{"compound": "intermetallic NiAl", "space_group": "Pm-3m, cubic", "system": "interstitial H atom (H_i), CsCl-type structure, 108-site supercell", "method": "r2SCAN", "remark": "the lone H has another site of nearly the same energy", "H Bader charge [e]": -0.62, "d_min(H-Ni) [Å]": 1.58, "H coordination number (CN)": 2, "relaxation volume [Å3]": 3.2, "lowest eigenvalue of the elastic dipole tensor [eV]": 3.4, "intermediate principal component of the force-dipole tensor [eV]": 3.4}
{"compound": "an O vacancy holding one H in amorphous In-Al oxide (In:Al = 2:1)", "system": "charge 0, with H bonded to In at 1.91 Å, In at 1.96 Å, and 2.63 Å from the nearest O", "method": "r2SCAN", "remark": "a learned potential made the glass", "net Bader charge of H [e]": -0.45}
{"compound": "additional H atom in a-Ti47N33O20", "system": "most stable site in one supercell, with Ti atoms at 2.00, 2.00, 2.02 and 2.40 Å", "method": "r2SCAN", "remark": "a learned potential made the glass", "q_Bader(H) [e]": -0.69, "approximate V̄_H per atom [Å3]": 0.6, "largest single-atom displacement in the host matrix (species: Ti) [Å]": 0.12}
{"compound": "substitutional H on an O site in amorphous indium antimony oxide (In/Sb = 5/1)", "system": "H attached to In (1.75 Å) and a second In (1.88 Å), 2.71 Å from the closest O, charge state q = 0", "method": "r2SCAN", "remark": "a learned potential made the glass", "net Bader charge of H [e]": -0.42}
{"compound": "Ir", "space_group": "Fm-3m, cubic", "system": "cleavage along a (111) plane decorated with H interstitials, 1 H per 2 primitive in-plane unit cells (planar density 7.82 × 10¹⁴ cm⁻²), electrically neutral cell, fracture plane between layers 2.22 Å apart, H inside the crystal before fracture", "method": "r2SCAN", "H Bader charge [e]": -0.01, "d_min(H-Ir) [Å]": 1.948}